| Crystal | Symmetry | Case | Functional | Remark | Formation energy [eV] |
|---|---|---|---|---|---|
| CaGe2P2 | R-3m | neutral Ge interstitial, 35-atom cell, from the pure elements | HSE | doubtful: it includes the strain energy of another functional's geometry | 3.83 |
| Pb2Bi2S3Po2 | P-3m1 | neutral Po interstitial, 36-atom cell, from the pure elements | rVV10 | - | 2.09 |
| MoPd2Ge3 | Pmc21 | neutral molybdenum antisite on the germanium site (next to 2 Ge, 1 Mo and 5 Pd), 24-atom host supercell, chemical potentials taken from the elemental phases | GGA-PBEsol | - | 2.87 |
| Al3BN2P2 | P3m1 | neutral boron antisite on the aluminum site (site 2 of 3), 32-atom host supercell, chemical potentials taken from the elemental phases | HSE | doubtful: it includes the strain energy of another functional's geometry | 3.88 |
| Sc3Si5 | P1 | neutral scandium vacancy (10-fold site), 32-atom simulation cell, Si-rich chemical potentials | AM05 | doubtful: it includes the strain energy of another functional's geometry | 2.05 |
| La2Zn7Ga | P-4m2 | neutral Zn vacancy (site 3 of 5), 30-atom cell, from the pure elements | r²SCAN | - | 0.94 |
| MgZnSiO4 | C2/m | neutral silicon vacancy, 28-atom host supercell, chemical potentials taken from the elemental phases | GGA-PBEsol | - | 13.36 |
| RuIrNi2Al4 | R-3m | neutral aluminum antisite on the iridium site, 32-atom host supercell, chemical potentials taken from the elemental phases | MACE-MPA-0 (machine-learned potential) | - | 2.41 |
| YCuAl | P-62m | neutral Al vacancy, 27-atom cell, from the pure elements | PET-OMAD-S (machine-learned potential) | - | 1.94 |
| MoNCl3 (molybdenum(VI) nitride trichloride) | P-1 | neutral molybdenum vacancy (site 2 of 2), 40-atom host supercell, chemical potentials taken from the elemental phases | mBEEF | doubtful: it includes the strain energy of another functional's geometry | 7.40 |
| K2IrO4 | C2/m | neutral iridium vacancy, 28-atom host supercell, chemical potentials taken from the elemental phases | r²SCAN | - | 7.61 |
| PbTi2O5 | Pmmn | neutral Ti vacancy, 32-atom cell, from the pure elements | GGA-PBEsol | - | 12.34 |
| La2SnGe2 | P4/mbm | neutral tin vacancy, 30-atom host supercell, chemical potentials taken from the elemental phases | r2SCAN+D3(BJ)-ATM | doubtful: it includes the strain energy of another functional's geometry | 1.08 |
| In6GaPAs6 | Imm2 | neutral arsenic vacancy (site 1 of 6), 28-atom host supercell, chemical potentials taken from the elemental phases | PET-MAD-S 1.6 (machine-learned potential) | - | 2.73 |
| VMoIr6 | P-6m2 | neutral vanadium antisite on the iridium site (site 2 of 2), 24-atom host supercell, chemical potentials taken from the elemental phases | HSE | doubtful: it includes the strain energy of another functional's geometry | -0.02 |
| TaTi2Sn2Se10 | P3m1 | neutral selenium antisite on the tin site (site 2 of 2), 45-atom host supercell, chemical potentials taken from the elemental phases | rVV10 | - | 1.18 |
| La3ScNi8 | Cm | neutral nickel vacancy (site 1 of 4), 36-atom host supercell, chemical potentials taken from the elemental phases | N12 | doubtful: it includes the strain energy of another functional's geometry | 1.14 |
| Ca2Pt3AuGe4 | P-4m2 | neutral boron interstitial, 30-atom host supercell, chemical potentials taken from the elemental phases | r²SCAN | - | 2.27 |
| La3Cu8Zn | P3m1 | neutral zinc antisite on the copper site (next to 6 Cu, 5 La and 1 Zn), 36-atom host supercell, chemical potentials taken from the elemental phases | GGA-PBEsol | - | -0.35 |
| Cd2HgS3 | P3m1 | neutral cadmium vacancy (site 2 of 2), 24-atom host supercell, chemical potentials taken from the elemental phases | r²SCAN | - | 4.23 |
| Bi2Sb4S2Te7 | P3m1 | neutral tellurium vacancy (site 3 of 7), 45-atom host supercell, chemical potentials taken from the elemental phases | r2SCAN+D3(BJ) | - | 1.49 |
| BaScAuS3 | P21/m | neutral gold vacancy, 48-atom host supercell, chemical potentials taken from the elemental phases | N12 | doubtful: it includes the strain energy of another functional's geometry | -0.27 |
| Ge2Si3C2 | Cm | neutral germanium vacancy (site 3 of 4), 42-atom host supercell, chemical potentials taken from the elemental phases | AM05 | doubtful: it includes the strain energy of another functional's geometry | 4.14 |
| ordered In1.5Ga1.5Se4 | R-3m | neutral gallium vacancy (6-fold site), 28-atom host supercell, chemical potentials taken from the elemental phases | r²SCAN | - | -0.44 |